optB88-vdW//rev-vdW-DF2 predicts that CH3NH2/ε-TaN(10-11) (N-terminated surface) (remark: the same calculation in rev-vdW-DF2 missed its lab check on binding energies) has an adsorption Gibbs free energy ΔG_ads(T, p) at T = 200 °C and p = 10 Pa, harmonic approximation of -0.68 eV, an adsorption Gibbs free energy ΔG_ads(T, p) at T = 300 °C and p = 10 Pa, harmonic approximation of -0.44 eV and an adsorption Gibbs free energy ΔG_ads(T, p) at T = 400 °C and p = 10 Pa, harmonic approximation of -0.20 eV.

RPBE//rev-vdW-DF2 predicts that C2H4 on Si-terminated NbSi2(10-12) (remark: the same calculation in rev-vdW-DF2 missed its lab check on binding energies) has an adsorption Gibbs free energy ΔG_ads(T, p) at T = 200 °C and p = 10 Pa, harmonic approximation of 0.79 eV, an adsorption Gibbs free energy ΔG_ads(T, p) at T = 300 °C and p = 10 Pa, harmonic approximation of 1.05 eV and an adsorption Gibbs free energy ΔG_ads(T, p) at T = 400 °C and p = 10 Pa, harmonic approximation of 1.31 eV.

rev-vdW-DF2 predicts that cyclic C(CHCH2)CHCHCHCHCH adsorbed on the Mo(110) surface (remark: this method missed its lab check on binding energies) has an adsorption Gibbs free energy ΔG_ads(T, p) at T = 200 °C and p = 10 Pa, harmonic approximation of -2.61 eV, an adsorption Gibbs free energy ΔG_ads(T, p) at T = 300 °C and p = 10 Pa, harmonic approximation of -2.29 eV and an adsorption Gibbs free energy ΔG_ads(T, p) at T = 400 °C and p = 10 Pa, harmonic approximation of -1.97 eV.

RPBE//rev-vdW-DF2 predicts that CH3NH2 adsorbed on Si-terminated PtSi(011) (axes b < a < c) (remark: the same calculation in rev-vdW-DF2 missed its lab check on binding energies) has an adsorption Gibbs free energy ΔG_ads(T, p) at T = 200 °C and p = 10 Pa, harmonic approximation of 0.38 eV, an adsorption Gibbs free energy ΔG_ads(T, p) at T = 300 °C and p = 10 Pa, harmonic approximation of 0.63 eV and an adsorption Gibbs free energy ΔG_ads(T, p) at T = 400 °C and p = 10 Pa, harmonic approximation of 0.87 eV.

rev-vdW-DF2 gives Al(N(CH3)2)2(CH3) adsorbed on Al-terminated Al3Ti(110) (remark: this method missed its lab check on binding energies) an adsorption Gibbs free energy ΔG_ads(T, p) at T = 200 °C and p = 10 Pa, harmonic approximation of -0.97 eV, an adsorption Gibbs free energy ΔG_ads(T, p) at T = 300 °C and p = 10 Pa, harmonic approximation of -0.63 eV and an adsorption Gibbs free energy ΔG_ads(T, p) at T = 400 °C and p = 10 Pa, harmonic approximation of -0.30 eV.

rev-vdW-DF2 gives SiHBr3 on Si-terminated TaSi2(10-12) (remark: this method missed its lab check on binding energies) an adsorption Gibbs free energy ΔG_ads(T, p) at T = 200 °C and p = 10 Pa, harmonic approximation of 0.79 eV, an adsorption Gibbs free energy ΔG_ads(T, p) at T = 300 °C and p = 10 Pa, harmonic approximation of 1.05 eV and an adsorption Gibbs free energy ΔG_ads(T, p) at T = 400 °C and p = 10 Pa, harmonic approximation of 1.30 eV.

rev-vdW-DF2 gives atomic I on the mixed Ni/Si-terminated NiSi(111) surface (remark: this method missed its lab check on binding energies) an adsorption Gibbs free energy ΔG_ads(T, p) at T = 200 °C and p = 10 Pa, harmonic approximation of -1.81 eV, an adsorption Gibbs free energy ΔG_ads(T, p) at T = 300 °C and p = 10 Pa, harmonic approximation of -1.61 eV and an adsorption Gibbs free energy ΔG_ads(T, p) at T = 400 °C and p = 10 Pa, harmonic approximation of -1.40 eV.

RPBE//rev-vdW-DF2 predicts that AlHF2 adsorbed on Al/Rh-terminated RhAl(110) (remark: the same calculation in rev-vdW-DF2 missed its lab check on binding energies) has an adsorption Gibbs free energy ΔG_ads(T, p) at T = 200 °C and p = 10 Pa, harmonic approximation of -0.76 eV, an adsorption Gibbs free energy ΔG_ads(T, p) at T = 300 °C and p = 10 Pa, harmonic approximation of -0.50 eV and an adsorption Gibbs free energy ΔG_ads(T, p) at T = 400 °C and p = 10 Pa, harmonic approximation of -0.25 eV.

rev-vdW-DF2 predicts that the AlH2F adsorbate on Ru(0001) (remark: this method missed its lab check on binding energies) has an adsorption Gibbs free energy ΔG_ads(T, p) at T = 200 °C and p = 10 Pa, harmonic approximation of -2.26 eV, an adsorption Gibbs free energy ΔG_ads(T, p) at T = 300 °C and p = 10 Pa, harmonic approximation of -2.01 eV and an adsorption Gibbs free energy ΔG_ads(T, p) at T = 400 °C and p = 10 Pa, harmonic approximation of -1.77 eV.

r²SCAN+rVV10//rev-vdW-DF2 predicts that the BF3 adsorbate on Ir(111) (remark: the same calculation in rev-vdW-DF2 missed its lab check on binding energies) has an adsorption Gibbs free energy ΔG_ads(T, p) at T = 200 °C and p = 10 Pa, harmonic approximation of 0.71 eV, an adsorption Gibbs free energy ΔG_ads(T, p) at T = 300 °C and p = 10 Pa, harmonic approximation of 0.91 eV and an adsorption Gibbs free energy ΔG_ads(T, p) at T = 400 °C and p = 10 Pa, harmonic approximation of 1.11 eV.

rev-vdW-DF2 predicts that Al(CH3CH(CH3)O)(C2H5)2 adsorbed on Al-terminated γ-TiAl(110) (remark: this method missed its lab check on binding energies; some starts fell apart, so it may be short-lived) has an adsorption Gibbs free energy ΔG_ads(T, p) at T = 200 °C and p = 10 Pa, harmonic approximation of -0.47 eV, an adsorption Gibbs free energy ΔG_ads(T, p) at T = 300 °C and p = 10 Pa, harmonic approximation of -0.15 eV and an adsorption Gibbs free energy ΔG_ads(T, p) at T = 400 °C and p = 10 Pa, harmonic approximation of 0.17 eV.

r²SCAN+rVV10//rev-vdW-DF2 predicts that AlHCl2 adsorbed on Ni(111) (remark: the same calculation in rev-vdW-DF2 missed its lab check on binding energies; some starts fell apart, so it may be short-lived) has an adsorption Gibbs free energy ΔG_ads(T, p) at T = 200 °C and p = 10 Pa, harmonic approximation of -0.89 eV, an adsorption Gibbs free energy ΔG_ads(T, p) at T = 300 °C and p = 10 Pa, harmonic approximation of -0.64 eV and an adsorption Gibbs free energy ΔG_ads(T, p) at T = 400 °C and p = 10 Pa, harmonic approximation of -0.40 eV.